According to r²SCAN+rVV10, the reaction SiHCl3 → SiHCl2* + Cl* (opening one of the surface's Si-Si bonds) on Si(100)-(2×1), with one H on each dimer atom (1.18 nm² cell) has a length of the new Si-Si bond in the product of 2.34 Å and a length of the Cl-Si bond created by the reaction, measured in the product of 2.08 Å.